Simulation summary

| Compound | Space group | Method | Shear modulus G [GPa] | E [GPa] |
|---|---|---|---|---|
| CaO6SnTi2 | Pmc2_1, #26 | r2SCAN | 45 | 119 |
| Cu3TaTe3S | R3m | r2SCAN+rVV10 | 26 | 65 |
| Pd2Pt | P-3m1, #164 | r2SCAN | 59 | 163 |
| InLu4N3 | P6_3/mmc, #194 | r2SCAN | 97 | 233 |
| GaOTi3 | Cmcm, #63 | LDA | 83 | 214 |
| AlCo2Fe2 | I4/mmm, #139 | r2SCAN | 109 | 276 |
| BeCu7F32Sr8 | Immm, #71 | r2SCAN+U | 25 | 69 |
| B24O48Sc7W | P1, #1 | r2SCAN | 27 | 68 |
| kagome-staircase Ni3O8V2 | - | r2SCAN+U | 71 | 182 |
| C2Nb2Zr | Immm, #71 | r2SCAN | 135 | 332 |
| ZnNi2O4 | I41/a | r2SCAN | 69 | 185 |
| AlHO5S | C2/c, #15 | r2SCAN | 59 | 146 |
| Ca2IrMnO6 | P2_1/c, #14 | r2SCAN | 81 | 212 |
| Y2TiN3 | Immm | PBEsol | 143 | 345 |
| AgGaHf | P-6m2, #187 | r2SCAN | 64 | 165 |
| HfMn2S6 | P-3m1, #164 | r2SCAN+rVV10 | 27 | 66 |